Q: What does r2SCAN give for MgTe [#216] ([001], [110] shear strain component = +2.25%)?
A: The lowest optical phonon at the zone centre (negative if imaginary) is 237.4 cm⁻¹, the mean electronic relative permittivity is 4.960 and the long-wavelength refractive index (mean over directions) is 2.227.